{"formula": "underdense amorphous InGaZnO₄ of density 4.75 g/cm³", "case": "O atom (bonded to 1 In, 1 Ga and 1 Zn at 1.81 to 2.16 Å), defect-free, melt-quenched sample 5", "xc": "r2SCAN with semicore states", "remark": "such values missed their lab check; a learned potential made the glass; the sign means little, as η is near 1", "quadrupole coupling C_Q of ¹⁷O [MHz]": -3.67}